Within r²SCAN+rVV10, P63mc CdSe(10-10) on R-3m GeSb2Te4(0001) is found to have an interfacial work of separation of 0.336 J/m2, a minimum interfacial distance of 3.11 Å and a dipole-induced potential shift at the interface of 0.610 eV.
the cubic LaAlO<sub>3</sub> (110)/WS<sub>2</sub> (0001) interface was studied in r²SCAN+rVV10, where its interfacial work of separation equals 0.401 J/m2, its minimum interfacial distance equals 2.85 Å and its dipole-induced potential shift at the interface equals 0.0186 eV.
the Nb (110)/MoP (10-11) interface, coincidence cell 4 was studied in r²SCAN+rVV10, where its interfacial work of separation equals 4.62 J/m2, its minimum interfacial distance equals 2.51 Å and its contact potential across the interface equals 0.304 eV.
Within r²SCAN+rVV10, the perovskite CaSnO<sub>3</sub> (001)/Ba<sub>2</sub>MgWO<sub>6</sub> (110) interface, coincidence cell 2 is found to have an interfacial work of separation of 1.17 J/m2, a minimum interfacial distance of 2.22 Å and a dipole-induced potential shift at the interface of -0.332 eV.
Pca21 HfO2(100) on R-3m B(01-12) was studied in r²SCAN+rVV10, where its interfacial work of separation equals 2.79 J/m2, its minimum interfacial distance equals 1.46 Å and its dipole-induced potential shift at the interface equals -1.06 eV.
Within r²SCAN+rVV10, the Cr<sub>2</sub>AlC (10-10)/LiZnP (110) interface (remark: this method failed a lab check: work of separation) is found to have an interfacial work of separation of 1.50 J/m2.
the TiGe<sub>2</sub> (111)/AlN (10-10) interface was studied in r²SCAN+rVV10 (remark: this method failed a lab check: work of separation), where its interfacial work of separation equals 1.41 J/m2.
P63/mmc InGaO3(11-20) on P4/nmm LaOBr(001) was studied in r²SCAN+rVV10, where its interfacial work of separation equals 0.467 J/m2, its minimum interfacial distance equals 2.76 Å and its dipole-induced potential shift at the interface equals 0.624 eV.